Simulation summary

crystal & case & theory & remark & ΔΔE_TS (covered − clean, each vs. gas phase) [eV] \\
\hline
reaction HI* → H* + I* on Mo(110) precovered with 1.1 PhMe per nm² & lateral cell area: 1.75 nm² & rev-vdW-DF2 & this method missed its lab check on clean surfaces' barriers; the clean surface was searched harder than the layer; the clean surface's cell may differ in width; the clean surface's value is doubtful & 0.08 \\
IrCl(CO)$_{3}$* + Si* → Ir(CO)$_{3}$* + SiCl* on Ir(111) (7.8 Si/nm² precoverage) & lateral cell area: 1.03 nm² & r²SCAN+rVV10//rev-vdW-DF2 & the same calculation in rev-vdW-DF2 missed its lab check on clean surfaces' barriers; the barrier may be far too high, as the path may not begin at the reactant's lowest pose; only an estimate, as no saddle converged & 1.93 \\
reaction Ru(cod)(CO)3* → Ru(cod)(CO)2* + CO* on Ru(0001) precovered with 7.5 O per nm² & 1.59 nm² cell, cod: 1,5-cyclooctadiene & RPBE//rev-vdW-DF2 & the barrier may be far too high, as the path may not begin at the reactant's lowest pose; the clean surface's value is doubtful & 1.69 \\
the reaction RhCl3* + B* → RhCl2* + BCl* on Rh(111) precovered with 23.8 B per nm² & 1.01 nm² cell & optB88-vdW//rev-vdW-DF2 & the same calculation in rev-vdW-DF2 missed its lab check on clean surfaces' barriers; the layer has a lower arrangement that the search missed; the barrier may be too high, as the path starts above the reactants' lowest state; the surface itself rearranges; the layer rearranges into a lower form than its reference; the clean surface's value is doubtful & -0.31 \\